{"formula": "MoO2Cl2(ads) → MoOCl2(ads) + O(ads) on Mo(321) at a Si precoverage of 5.4 nm⁻²", "case": "1.11 nm² cell", "xc": "optB88-vdW//rev-vdW-DF2", "remark": "the same calculation in rev-vdW-DF2 missed its lab check on clean surfaces' barriers", "apparent activation barrier, referenced to the gas-phase reactant [eV]": -3.53, "ΔEa,app (covered − clean), with gas-phase reference states [eV]": 2.28}
{"formula": "the reaction Ir(EtCp)(cod)* → Ir(cyclo[CCH2CH2CHCHCH2CH2CH])(EtCp)* + H* on Ir(211) precovered with 7.7 O per nm²", "case": "1.82 nm² cell, cod: 1,5-cyclooctadiene", "xc": "optB88-vdW//rev-vdW-DF2", "remark": "the same calculation in rev-vdW-DF2 missed its lab check on clean surfaces' barriers; the barrier may be too high, as the path starts above the reactants' lowest state; any barrier to entering the layer is left out", "apparent activation barrier, referenced to the gas-phase reactant [eV]": -0.35}